## P2S3 in No. 12
PBEsol+D3 results
calculated band gap: 0.0 eV